Calculated properties

With r2SCAN+rVV10, we obtain for C2H6NaO3PSe (space group P21/c) a valence-band density-of-states effective mass of 5.9 m_e, a hole effective density of states (Nv) at 300 K of 3.6e+20 per cm³ and a valence-band separation E$_{v1}$ − E$_{v2}$ of 0.00 eV.